{"formula": "KBaCuH4", "sg": "P21/m, No. 11", "xc": "r²SCAN", "average electron effective mass [m0]": 0.77}
{"formula": "CsAg2InCl6", "sg": "R3, No. 146", "xc": "r²SCAN+rVV10", "average electron effective mass [m0]": 0.43}
{"formula": "RbAgZn2Cl6", "sg": "C2/c", "xc": "r²SCAN+rVV10", "average electron effective mass [m0]": 0.45}
{"formula": "CaCrF6", "sg": "R-3", "xc": "r²SCAN+U", "average electron effective mass [m0]": 10.00}